harmonic transition-state theory on r2SCAN+rVV10//rev-vdW-DF2 gives the reaction TiCpCl3* → Ti(cyclo[CCHCHCHCH])Cl3* + H* on Al-terminated γ-TiAl(110) precovered with 6.6 H per nm² (1.37 nm² surface supercell) (remark: the same calculation in rev-vdW-DF2 missed its lab check on clean surfaces' barriers; the layer has a lower arrangement that the search missed; the energy of spin polarization is rev-vdW-DF2's; counts from the reactant's rearranged layer; the top may be too high, as its layer is in a higher form than the reactant's; the slab's lower magnetic state isn't used; may be too fast, as any rise to the separated fragments isn't counted) a log10 of the reactive uptake coefficient at 300 °C, excluding site blocking by the layer of -0.3.
harmonic transition-state theory on r2SCAN+rVV10//rev-vdW-DF2 gives the reaction Rh(EtCp)(chd)* → Rh(cyclo[CH2CHCHCHCHCH])(EtCp)* + H* on Rh(111) precovered with 7.6 O per nm² (1.57 nm² cell, chd: 1,3-cyclohexadiene) (remark: the same calculation in rev-vdW-DF2 missed its lab check on clean surfaces' barriers; the layer has a lower arrangement that the search missed; counts from the reactant's rearranged layer; the top may be too high, as its layer is in a higher form than the reactant's; the search may have missed a lower arrangement of the layer; any barrier to entering the layer is left out; the slab's lower magnetic state isn't used; may be too fast, as any rise to the separated fragments isn't counted) a log10 of the reactive uptake coefficient at 300 °C, excluding site blocking by the layer of 0.0.
PBEsol predicts that the band of the C-H stretch of CH3 bonded to C (the higher in wavenumber of 2 such; one mode per cell) at the reacting site after the step ZnEt2 → ZnEt* + Et* on bare Mo(110) surface (1.1 nm² supercell) (remark: such values missed their lab check in r2SCAN+rVV10; the product may have lower forms) has a wave number (harmonic) of 2976 cm^-1.
optB88-vdW on rev-vdW-DF2 geometries predicts that an ordered monolayer of the phosphonic acid C8H19O3P (R-PO(OH)2 → RPO3H* + ½ H2, R = octyl) on bare Ni(111) (remark: not checked against measurements; a small difference, which magnifies errors) has a grafting energy per additional molecule between grafting densities of 3.21 and 3.85 nm⁻² (negative = favourable) of -2.1 eV and a grafting energy per additional molecule between grafting densities of 3.85 and 4.81 nm⁻² (negative = favourable) of -3.0 eV.
transition-state theory on RPBE//r2SCAN+rVV10 predicts that the reaction Br* + H* → HBr(g) (recombinative desorption) at facing atoms of two dimer rows (Ge-Br and Ge-H) on H/Ge(001)-(2×1), H-covered everywhere but the reaction site (surface cell area 2.56 nm²) (remark: r2SCAN+rVV10 missed its lab check on barriers; a spin crossing wasn't calculated) has a log k (base 10, s⁻¹), 300 °C of -4.9, a log k (base 10, s⁻¹), 400 °C of -2.2 and a log k (base 10, s⁻¹), 500 °C of -0.2.
HSE06 gives an O vacancy near the a-Al2O3/c-In2O3(001) (bixbyite) interface (bixbyite In2O3, 4.8 Å from interface 2, In CN = 4) (remark: one site in one model) a total spin moment in charge state +2 of 0.00 μ_B and a shortest In-In distance across the vacancy in charge state +2 of 3.60 Å.
ωB97M-V/SMD//B3LYP-D4 predicts that the aqueous cleavage of the Si-O bond of Si(OH)3-OSO2OH (a cluster model of SiO2 in sulfuric acid) by H3PO4 with H3O⁺ (3 additional explicit water molecules, 1 M preassociated etchant, associative pathway) (remark: this method missed its lab check) has a Gibbs free energy of activation ΔG‡ at 25 °C for the greatest climb from the reactants or any previously reached minimum of 41.3 kJ/mol and a log10 of the Eyring rate constant per bond (s⁻¹) at 25 °C and 1 M preassociated etchant of 5.6.
r2SCAN+rVV10 gives a free-standing (101) film of 5 cation layers cut from tetragonal (P42/nmc) HfO2 (indexed on a 3.6 × 3.6 × 5.2 Å cell, with 2 H2O taken up on each face per 45 Å² cell) (remark: this method missed its lab check; the bare film is only metastable; it may have no barrier to the lower form; only metastable) a mean H2O uptake energy per molecule, relative to the adsorbate-free film (negative if downhill) of -1.604 eV.
PBEsol predicts that Sn at the coincidence interface of Mo(110) with Si-terminated 3C-SiC(111) (one solute atom per 0.84 nm², matched at 6:5 surface cells, rotated by 19.5°, SiC strained by 2.3% and 0.2%) (remark: not checked against measurements; an idealized interface, with no sites tried inside the SiC) has a min E_seg vs. substitutional solute in bulk Mo (E_seg < 0: segregation favored) of -0.15 eV.
r2SCAN on HSE06 geometries predicts that a Ta substitutional on Ti in rutile TiO2 (charge 0, spin 1/2, about C2v symmetry, nucleus: O with 3 Ti at 1.86 to 2.03 Å, 2.03 Å from the atom with the most spin, mean of 2 alike, the higher in isotropic coupling's size of 2 such) (remark: the defect's images may have set the spin's place) has a net unpaired spin inside the atomic Voronoi polyhedron of 0.009 electrons.
transition-state theory on r2SCAN+rVV10 gives the ligand transfer F* + Hacac → acac* + HF, which hands acac to a top Ga atom (originally bonded to 5 F) on glassy GaF3 (surface unit cell of 1.39 nm²) (remark: this method missed its lab check on barriers; a lower path may exist; one site of one small amorphous model; the products lie above the transition state) a log10 k (k in s⁻¹) at 150 °C, starting from the adsorbed state of 3.3, a log10 k (k in s⁻¹) at 250 °C, starting from the adsorbed state of 5.1 and a log10 k (k in s⁻¹) at 350 °C, starting from the adsorbed state of 6.3.
r2SCAN + transition-state theory with a kT/h prefactor predicts that Ge_2O≡Ge dangling bond near the Ge(001)/GeO2 interface (0.9 Å into the Ge from interface 1, total charge 0, reaction: among the atoms of Ge-H + HCl, a step that breaks Ge-H and O-H and forms Ge-Cl and H-H) (remark: one path at one site in one model; a more direct path may be much lower; the products have a lower arrangement; not checked against measurements) has a base-10 logarithm of the reverse rate constant (s⁻¹) including zero-point energy at 125 °C of 10.9 and a base-10 logarithm of the reverse rate constant (s⁻¹) including zero-point energy at 400 °C of 11.9.
ωB97M-V//r2SCAN+rVV10 predicts that the etch step (*C)2(*CH)CH + O(g) → (*C)2(*CH)C• + OH(g) (O• taking H) on hydrogen-terminated diamond(100) (2×1), a single H on every dimer atom (surface unit cell of 1.01 nm²) (remark: not checked against measurements; other bonds change too) has a reaction energy ΔE = E(separated products) − E(separated reactants) of 0.18 eV, a reaction energy to the adsorbed products, referenced to the separated reactants, excluding desorption of -0.74 eV and a reaction energy of the product desorption step of 0.92 eV.
HISS gives a Mn substitutional on Al in alpha-Al2O3 in R-3c (spin-polarized, total moment 4 μB at charge state 0 and 5 μB at charge state -1) (remark: this method missed its lab check) a (0/-) thermodynamic transition level above the valence band edge of 4.23 eV and a (0/-) thermodynamic transition level below the conduction band edge of 5.21 eV.
LAK on r2SCAN geometries gives an O atom (bonded to 2 Ga and 2 Zn at 1.92 to 2.11 Å) in amorphous GaZnO_x (Ga/Zn = 1/1) (quenched sample no. 6, free of defects) (remark: such values missed their lab check; a learned potential made the glass) an electric quadrupole coupling constant C_Q of the O-17 nucleus of 1.92 MHz.
HSE06 predicts that a vacancy on an As site with H incorporated, near the interface of Al2O3 on InAs(001) with In termination (d = 2.0 Å into InAs, measured from interface 1 (Al2O3 on the upper, cation-terminated (001) face of InAs)) (remark: one site in one model; includes a wider rearrangement of the stack; the passivant doesn't stay bonded at the defect; its depth differs with its charge; not checked against measurements) has a H binding energy at fixed charge state q = -2 (free-atom reference, positive = bound) of 4.04 eV.
RPBE//rev-vdW-DF2 predicts that the dissociation of adsorbed CH3NC(CH2)NCH3 into adsorbed CH3NCNCH3 and CH2 on Si-terminated CoSi2(111) with 5.4 preadsorbed Cl atoms per nm² (1.12 nm² surface supercell) (remark: the surface itself rearranges; the layer rearranges into a lower form than its reference; the layer has a lower arrangement that the search missed; counts from the reactant's rearranged layer; the barrier may be too low, as DFT didn't follow the whole path) has a forward activation barrier from the adsorbed reactant of 1.01 eV and a reverse activation energy relative to the separately adsorbed products of 1.32 eV.
rev-vdW-DF2//r2SCAN+rVV10 predicts that the reaction O(surface) + H2S(g) → S(surface) + H2O(g) on initially bare rutile SnO2(110), after replacing 1.6 O per nm² by S (1.29 nm² cell) (remark: not checked against measurements; sensitive to the slab's thickness) has a mean differential reaction energy over the range from zero to this coverage of -0.66 eV and an average ΔE of reaction over the coverage range from 0.8 per nm² to the present coverage of -0.63 eV.
DD-PBE0 on HSE06 geometries predicts that a Sb substitutional on La in hexagonal La2O3 (charge +1, spin 1/2, about C3v symmetry, nucleus: O with 1 Sb at 1.99 Å and 3 La at 2.53 to 2.66 Å, 1.99 Å from the atom with the most spin, mean of 3 alike) (remark: this charge is never the stable one) has a ¹⁷O A_iso of -57.3 MHz, a ¹⁷O dipolar hyperfine coupling T (A∥ = a_iso + 2T) of -26.4 MHz, a CQ(¹⁷O) of -5.75 MHz and a net unpaired spin inside the atomic Voronoi polyhedron of 0.161 electrons.
r2SCAN molecular dynamics gives one impact of a neutral 50 eV Ar atom on bare p(2×2)-reconstructed Si0.5Ge0.5(100) surface with buckled dimers (incident at 55° from the normal, on a line that passes 0.66 Å from Si 3.0 Å below the top and 1.91 Å from Si 1.8 Å below the top, slab at 0 K, depths below the host's highest atom, negative above it) (remark: one trajectory, not a mean) a nearest-neighbor distance of the projectile at t = 26.1 fs of 2.38 Å, a nearest-neighbor distance of the projectile at t = 30.3 fs of 2.52 Å, a nearest-neighbor distance of the projectile at t = 48.3 fs of 1.55 Å, a nearest-neighbor distance of the projectile at t = 66.1 fs of 2.40 Å, a nearest-neighbor distance of the projectile at t = 116.9 fs of 2.67 Å and a nearest-neighbor distance of the projectile at t = 176.5 fs of 3.96 Å.
transition-state theory on RPBE with r2SCAN+rVV10's prefactor predicts that a lone Al adatom at a step of Ag(100) whose edge runs along a close-packed row (remark: the same calculation in r2SCAN+rVV10 missed its lab check on barriers) has a k_edge per path for hopping along the step foot (T = 25 °C) of 1.8e+06 s⁻¹, a k_edge per path for hopping along the step foot (T = 100 °C) of 3.7e+07 s⁻¹, a k_edge per path for hopping along the step foot (T = 250 °C) of 1.1e+09 s⁻¹ and a k_edge per path for hopping along the step foot (T = 400 °C) of 7.6e+09 s⁻¹.
RPBE//rev-vdW-DF2 gives the elementary step Si3H8* → SiH3SiHSiH3* + H* on Mo3Si(110) (Si termination) with CO pre-adsorbed at 3.0 per nm² (1.35 nm² surface supercell) (remark: an adsorbate has partly split) a reverse activation energy relative to the separately adsorbed products of 0.87 eV.
r2SCAN molecular dynamics gives the recoil ejection of MoO from the surface of monolayer of MoS2, then modified (S replaced by 2 O: 8.6 per nm²) (Mo at z_top − 3.35 Å (z_top = highest atom), MoO kicked as one unit along the outward normal with its shared ligands, bonded to the surface via 3 Mo-S, 3 Mo-O and 1 O-Mo, A = 1.40 nm², T = 0 K) (remark: not checked against measurements; the threshold for a recoil of one of its atoms alone could be quite different) a threshold recoil energy at which the Mo leaves as MoO2 of 11.7 eV.
rev-vdW-DF2 gives Ti in place of one Zr atom 4.3 Å below the Si-terminated ZrSi2(021) surface (axes c < a < b) (remark: this method missed its lab check on pure metals) a substitutional energy of Ti at the Zr site (μ_Ti and μ_Zr from the pure solids) of 0.61 eV and an impurity segregation energy, E(this site) − E(same site type 4.6 Å deep) of 0.05 eV.
r2SCAN gives erbium-doped Hf0.5Zr0.5O2 in the polar Pca2_1 phase, Er on 6.25% of cation sites with compensating V_O on 1.56% of O sites (ε = +2% (biaxial), (111) film, Hf15Zr15Er2O63 SQS supercell, uniform P reversal along the tetragonal-mediated path) (remark: not checked against measurements) a transition-state energy for polarization switching, relative to the initial polar state of 31.0 meV per formula unit, an energy difference between the reversed and initial states at fixed dopant positions of 9.0 meV per formula unit and a Ps along c (ΔP/2) of 41.3 μC cm⁻².
DD-r2SCAN gives the H–Sn complex (H_{i}–Sn_{Si}) in low quartz (SiO2) (spin-polarized, total moment 0 μB at charge state +1 and 1 μB at charge state 0) (remark: one vibration describes it poorly; such barriers missed their lab check, and real ones can be far lower) a hole capture barrier from Marcus theory (initial charge state 0) of 1.47 eV.
PBEsol predicts that randomly placed As atoms on Ir sites in Ir in Fm-3m (2.9 per 100 lattice sites) has a root mean square deviation (RMSD) of atomic positions from the lattice sites of 0.02 Å and a largest principal strain against the perfect crystal at equal volume, in any cell, uncertain by up to 2 points of 0.1 %.
r2SCAN+rVV10 predicts that the band of the umbrella of CH3 bonded to Si (3 modes per cell) at the reacting site after the step SiMe3Cl → SiMe3* + Cl* on unpassivated Si(100) reconstructed into asymmetric dimers with p(2×2) periodicity (1.2 nm² supercell) (remark: not checked against measurements; the product may have lower forms) has an out-of-plane IR intensity per cell of 6.5 km/mol.
HSE06 on r2SCAN geometries gives an In atom (bonded to 5 O; to 6 O without the defect; 2.18 Å from the defect) at an O vacancy with one H 2.9 Å away (charge -1; as H on metal; the missing O was bonded to 3 In and 1 Zn; the metals nearest to the vacant site are In at 1.9 Å, In at 2.1 Å, Zn at 2.2 Å, In at 2.2 Å and In at 3.6 Å) in amorphous In-Ga-Zn-O (In:Ga:Zn = 4:1:1) (remark: such values missed their lab check, which had only other elements; a learned potential made the glass; it may ionize in a larger cell; metals trap two of the electrons, and in HSE06 such forms are almost never as stable as charge +1) a C_Q(¹¹⁵In) of 206 MHz.
r2SCAN predicts that a Zn atom (bonded to 5 O; to 4 O without the defect; 3.52 Å from the defect) at an O vacancy (charge +2; the missing O was bonded to 3 In; nearest metals In at 2.4 Å, In at 2.5 Å, In at 3.0 Å, Zn at 3.1 Å and In at 3.2 Å) in amorphous In-Ga-Zn-O (In:Ga:Zn = 3:1:1) (remark: such values missed their lab check; a learned potential made the glass) has a C_Q(⁶⁷Zn) of 15.7 MHz and an EFG tensor asymmetry of 0.60.
r2SCAN predicts that an O atom (bonded to 3 Ga; 3.68 Å from the defect) at interstitial H (charge -1; as a hydroxyl; nearest metals Ga at 2.5 Å, Ga at 2.6 Å, Ga at 2.8 Å, Ga at 3.0 Å and Ga at 3.2 Å) in amorphous InGaO_x (In/Ga = 1/5) (remark: not checked against measurements; a learned potential made the glass; metals trap two of the electrons, and in HSE06 such forms are almost never as stable as charge +1; includes a lasting rearrangement of the glass; without the cell's charged background, about 0.2 eV higher per unit of positive charge; with the core hole its sign may differ) has an O 1s BE shift (initial state only) vs. mean O BE of the defect-free film of -0.14 eV and an O 1s binding energy shift without final-state effects, relative to the same atom in the absence of the defect of -0.33 eV.
r2SCAN gives an H atom (neighbours In at 1.75 Å (which has 5 O), In at 2.08 Å (5 O); nearest O at 2.25 and 2.56 Å) at interstitial H (charge -1; as H on metal; nearest metals In at 1.8 Å, In at 2.1 Å, In at 2.8 Å, Ga at 3.1 Å and In at 3.2 Å) in amorphous In-Ga-Zn-O (In:Ga:Zn = 2:1:1) (remark: such values missed their lab check, which had only other elements; a learned potential made the glass; usually not the lowest form at this charge) a ²H QCC (C_Q) of 0.065 MHz and an EFG tensor asymmetry of 0.24.